Computed values

Task: estimate the a mean-field microkinetic model on rev-vdW-DF2 (worse than guessing on published processes) result for thermal atomic layer deposition of Mo on Mo(110) using MoF₅, NH₃ and H₂, pulsed in that order (doses: 10 Pa for 2 s then 100 Pa for 10 s then 100 Pa for 10 s, with 5 s purges) (remark: this model missed its lab check; no growth of Mo, with solid MoN favoured; that may be false, as this functional puts deposition too far uphill).
Answer: net Mo atom uptake per ALD cycle at 200 °C 0.00 atoms/nm²